DFT results

r2SCAN+rVV10 predicts that monoclinic Br2CdI2Pb (C2/m, monoclinic) has a mass per unit volume of 5.68 g/cm^3, an energy above the convex hull of competing phases of 30 meV atom⁻¹ and a cohesive energy of 2.58 eV/atom. r2SCAN meta-GGA gives La$_4$O$_5$ (P$\bar{3}$m1) a mass per unit volume of 6.00 g/cm^3, an energy above the convex hull of competing phases of 33 meV atom⁻¹ and a cohesive energy of 6.70 eV/atom. r2SCAN+rVV10 gives CsPaSe$_3$ (Pnma) a mass per unit volume of 5.82 g/cm^3, an energy above the convex hull of competing phases of 45 meV atom⁻¹ and a cohesive energy of 4.74 eV/atom. r2SCAN+rVV10 predicts that Rb$_2$NaAu$_3$Bi$_2$ (R3m) has a mass per unit volume of 8.26 g/cm^3, an energy above the convex hull of competing phases of 31 meV atom⁻¹ and a cohesive energy of 2.77 eV/atom.